DFT results

crystal  symmetry  system  functional  remark  result
β-silicon carbide  -  Au_Si center, in its lowest form at each charge  hybrid DFT (HSE06)  the spin is unsure; not checked against measurements  lowest principal value of the elastic dipole (positive if it expands the crystal) (charge +1, Fermi level at the valence band top) 6.5 eV; middle principal value of the elastic dipole (positive if it expands the crystal) (charge +1, Fermi level at the valence band top) 14.0 eV; highest principal value of the elastic dipole (positive if it expands the crystal) (charge +1, Fermi level at the valence band top) 14.0 eV
tantalum  Im-3m, No. 229  V replacing Ta at a ⟨100⟩ dislocation of edge character, Burgers vector ⟨100⟩, line along ⟨011⟩, glide plane (011), one defect per 9.3 Å of line  DFT-PBEsol  the same calculation in r2SCAN missed its lab check  binding energy to the dislocation (positive if they attract) 1.01 eV
HZO  Pc, No. 7  Y_Hf center, polar orthorhombic phase, Hf and Zr in alternate (001) planes, charge +1, spin 1, about C1 symmetry, nucleus: Hf with 7 O at 2.01 to 2.20 Å, 2.2 Å from the atom with the most spin  PBEsol on HSE06 geometries  a lower, rearranged state exists; the defect's images may have set the spin's place  net spin on the atom (in its Voronoi cell) -0.015 electrons
OH-functionalized Si(111) surface with one group bonded to each top-layer Si  -  band of the torsion of OH bonded to Si (the higher in wavenumber of 2 such; one mode per cell) at the reacting site after the step O-H* + MoO2Cl2 → O-MoO2Cl* + HCl, 1.2 nm² cell  rev-vdW-DF2  an idealized termination; the product may have lower forms  harmonic wavenumber 517 cm-1
amorphous In-Ga-Zn oxide (In:Ga:Zn = 2:3:1)  -  random atom, defect-free  LAK ΔSCF on r2SCAN geometries  not checked against measurements; a learned potential made the glass  core-level O 1s binding-energy shift (relative to its element's mean in the defect-free film, mean over the 4 sites where it's bonded to 3 Ga) 0.67 eV; core-level O 1s binding-energy shift (relative to its element's mean in the defect-free film, mean over the 9 sites where it's bonded to 2 In and 1 Ga) -0.26 eV; core-level O 1s binding-energy shift (relative to its element's mean in the defect-free film, mean over the 3 sites where it's bonded to 2 In and 2 Ga) 0.52 eV; core-level O 1s binding-energy shift (relative to its element's mean in the defect-free film, mean over the 6 sites where it's bonded to 2 In, 1 Ga and 1 Zn) -0.38 eV; core-level O 1s binding-energy shift (relative to its element's mean in the defect-free film, mean over the 13 sites where it's bonded to 1 In and 2 Ga) 0.02 eV; core-level O 1s binding-energy shift (relative to its element's mean in the defect-free film, mean over the 4 sites where it's bonded to 1 In, 2 Ga and 1 Zn) 0.33 eV
an extra S atom in amorphous WSi2  -  in one cell, at the highest saddle of the easiest endless path, with nearby atoms Si 2.11, Si 2.12, Si 2.34, W 2.72 Å away  DFT (r2SCAN)  a learned potential made the glass  Bader charge of S -1.45 e; rough partial volume of S 10.2 Å³; largest displacement of a host atom (one of Si) 1.81 Å
a-InGaZnO (In:Ga:Zn = 1:3:2)  -  In atom (bonded to 5 O; 3.29 Å from the defect) at interstitial H (charge +1; as a hydroxyl; nearest metals Ga at 2.4 Å, In at 2.5 Å, In at 2.5 Å, Zn at 2.7 Å and Ga at 2.9 Å)  DFT (r2SCAN)  not checked against measurements; a learned potential made the glass; without the cell's charged background, about 0.2 eV higher per unit of positive charge; with the core hole its sign may differ  initial-state In 1s binding-energy shift (relative to its element's mean in the defect-free film) 0.11 eV; initial-state In 1s binding-energy shift (relative to the same atom without the defect) -0.04 eV
the first transition state in the aqueous cleavage of the Si-Si bond of Si(OH)3-SiH2F (a cluster model of silicon) by HF  -  3 further explicit waters, etchant at 1 mol/L, associative path; at this point: Si-F forms and 2 H transfers  ωB97M-V/SMD//B3LYP-D4  -  Si-Si Wiberg bond order (bond to the leaving group) 0.85; intrinsic atomic orbital charge on the central Si 1.54 e; intrinsic atomic orbital charge on the leaving Si 0.77 e; Si-F Wiberg bond order (forming bond) 0.31
the gas-phase protolysis V(N(CH3)2)4 + CH3OH → V(N(CH3)2)3(CH3O) + HN(CH3)2  -  -  transition-state theory with Eckart tunneling on ωB97M-V//ωB97X-D3(BJ)  this method missed its lab check on rates  log10 of the rate constant in cm³ molecule⁻¹ s⁻¹ (100 °C, high-pressure limit) -17.2; log10 of the rate constant in cm³ molecule⁻¹ s⁻¹ (200 °C, high-pressure limit) -16.7; log10 of the rate constant in cm³ molecule⁻¹ s⁻¹ (300 °C, high-pressure limit) -16.4; log10 of the rate constant in cm³ molecule⁻¹ s⁻¹ (400 °C, high-pressure limit) -16.1
otherwise H-terminated AlN(0001)  -  reaction InCH3(g) + NH2* → NH(InH(CH3))* (insertion in a surface bond) at a surface Al atom, H on three top atoms in four, a neighbouring Al bears H, 1.00 nm² cell  HSE06-D3(BJ)//r2SCAN+rVV10  not checked against measurements; the surface rearranged as it relaxed  adsorption energy before reaction (negative if bound) -2.68 eV; reaction energy (from the separated reactants to the product) -1.51 eV
dissociation of adsorbed MoCl5 into adsorbed MoCl4 and Cl on Al-precovered Mo(321) (5.4 Al atoms per nm²)  -  1.11 nm² cell  RPBE//rev-vdW-DF2  the clean surface was searched harder than the layer; the clean surface's value is doubtful; the top lies below the separated reactants or products  energy of the transition state less that on the clean surface, both relative to the gas 1.83 eV
non-crystalline Ga2O3  -  Ga atom (with a share of the trapped electrons; neighbours O at 1.88, 1.89 and 1.93 Å; nearest metal Ga at 2.45 Å; 5.11 Å from the defect) at interstitial H (charge -1; as a hydroxyl; nearest metals Ga at 2.3 Å, Ga at 2.5 Å, Ga at 2.7 Å, Ga at 2.8 Å and Ga at 3.0 Å)  LAK on r2SCAN geometries  such values missed their lab check; a learned potential made the glass; metals trap two of the electrons; includes a lasting rearrangement of the glass  quadrupole coupling C_Q of ⁷¹Ga -29.0 MHz; field-gradient asymmetry η 0.44
monoclinic zirconium dioxide  P2_1/c, No. 14  Ir_Zr center, charge -2, spin 1/2, about C1 symmetry, nucleus: Zr with 7 O at 2.05 to 2.34 Å, 3.63 Å from the atom with the most spin  PBEsol on HSE06 geometries  hardly checked against measurements for such a metal; this charge is never the stable one; the isotropic part lacks core polarization  axial ⁹¹Zr hyperfine coupling b (A∥ = a + 2b) -1.77 MHz
hexagonal lanthana  P-3m1, No. 164  Si_La-N_O pair, charge -2, at a 6-fold site of O, C1 but nearly Cs symmetry, atom: the defect's N, with 1 Si, 5 La and 4 O as neighbours  DFT (r2SCAN)  -  on-site force constant (stiffest axis, with all other atoms held) 17.7 eV/Å²; on-site force constant (middle axis, with all other atoms held) 7.61 eV/Å²; on-site force constant (softest axis, with all other atoms held) 7.32 eV/Å²
monoclinic hafnia  P2_1/c, No. 14  Si_Hf-Si_Hf pair, charge -1, spin 1/2, about C1 symmetry, nucleus: Si with 4 O at 1.66 to 1.72 Å, part of the defect, 3.97 Å from the atom with the most spin  r2SCAN on HSE06 geometries  this charge is never the stable one; the isotropic part lacks core polarization  isotropic ²⁹Si hyperfine coupling a -5.47 MHz; axial ²⁹Si hyperfine coupling b (A∥ = a + 2b) 0.29 MHz
reaction Ir(C2H4)2(Cp)* + O* → Ir(cyclo[CCHCHCHCH])(C2H4)2* + OH* on Ir(211) precovered with 7.7 O per nm²  -  1.82 nm² cell  rev-vdW-DF2  this method missed its lab check on clean surfaces' barriers; the barrier may be too high, as the path starts above the reactants' lowest state; it binds differently on the clean surface; the clean surface's cell may differ in width  energy of the transition state less that on the clean surface, both relative to the gas 3.36 eV
a-InGaO (In:Ga = 1:5)  -  O atom (neighbours Ga at 1.78 Å (which has 4 O), Ga at 1.79 Å (4 O)), defect-free, quenched sample 6, 1 eV broadening, energy scale calibrated to ZnO's measured peak  r2SCAN with a full core hole  not checked against measurements; a learned potential made the glass  peak cross-section of the O K-edge absorption (1st of 4 peaks) 0.87 Mb; peak cross-section of the O K-edge absorption (2nd of 4 peaks) 0.90 Mb; peak cross-section of the O K-edge absorption (3rd of 4 peaks) 0.83 Mb; peak cross-section of the O K-edge absorption (4th of 4 peaks) 0.46 Mb
a-InGaZnO (In:Ga:Zn = 1:4:1)  -  O atom (bonded to 1 In, 1 Ga and 1 Zn; 2.77 Å from the defect) at interstitial H (charge +1; as a hydroxyl; nearest metals Ga at 2.3 Å, Zn at 2.3 Å, Ga at 2.4 Å, Ga at 2.5 Å and In at 2.8 Å)  DFT (r2SCAN)  such values missed their lab check; a learned potential made the glass  quadrupole coupling C_Q of ¹⁷O 5.48 MHz; field-gradient asymmetry η 0.31
trinickel aluminide  Pm-3m, No. 221  randomly distributed O interstitials, 5.8 per 100 lattice sites, begun with parallel moments  DFT-PBEsol  -  typical distance from O to the nearest O 2.89 Å; typical distance from O to the nearest Al 1.92 Å; typical distance from O to the nearest Ni 1.89 Å; typical distance from Al to the nearest Al 3.42 Å; typical distance from Al to the nearest Ni 2.42 Å; typical distance from Ni to the nearest Ni 2.45 Å
α-Al2O3  R-3c  La on Al's site next to La on Al's site, charge +1, spin 1/2, about C1 symmetry, nucleus: O with 2 Al at 1.88 to 1.94 Å and 2 La at 2.20 to 2.41 Å, 2.16 Å from the atom with the most spin  hybrid DFT (HSE06)  -  isotropic ¹⁷O hyperfine coupling a -68.0 MHz; axial ¹⁷O hyperfine coupling b (A∥ = a + 2b) -65.8 MHz; quadrupole coupling eQVzz/h of ¹⁷O -6.36 MHz; field-gradient asymmetry η 0.75; net spin on the atom (in its Voronoi cell) 0.389 electrons; net s spin on the atom (in its PAW sphere) 0.011 electrons
Rh(CH2CHCH2)3 on NH-precovered Rh(111) (5.7 NH/nm²)  -  1.57 nm² cell  r2SCAN+rVV10//rev-vdW-DF2  the same calculation in rev-vdW-DF2 missed its lab check on clean surfaces; an adsorbed state may be short-lived; it may split as it lands; the slab's lower magnetic state isn't used; it binds differently on the clean surface  change in adsorption energy from the clean surface (positive if weaker) 1.35 eV
elementary step H2O2* → 2OH* on the W(110) surface  -  -  rev-vdW-DF2  this method missed its lab check; no saddle, as the path falls straight to the products; a reactant or product has no intact minimum  energy of the proposed path's top relative to the gas-phase reactant -0.93 eV
clean cubic TaN(100) in a distorted geometry  -  C atom (bonded to 3 H and S) of intact adsorbed MeSH, coverage 0.65 per nm²  r2SCAN ΔSCF on r2SCAN+rVV10 geometries  its lab check passed, but had no case like this; the thin slab distorts; the surface is metastable, as it has a lower form; the slab is probably too thin, so it may be 0.4 eV off  core-level C 1s binding energy (from the Fermi level, calibrated to one measured line) 286.21 eV
wurtzite Al0.67Sc0.33N(0001) sandwiched between short-circuited Ru(0001) electrodes  -  8 cation planes thick, ordered alloy with zigzag chains of the rarer cation, hcp Ru strained to fit the film, abrupt single-domain model, with 2/3 N added for each outermost cation at its top interface, polarized toward the top interface  LDA on r2SCAN+rVV10 geometries  the same calculation in HSE06 missed its lab check  electron barrier (interface that the polarization points away from) 1.10 eV; electron barrier (interface that the polarization points toward) 1.74 eV; hole barrier (interface that the polarization points away from) 1.69 eV; hole barrier (interface that the polarization points toward) 1.05 eV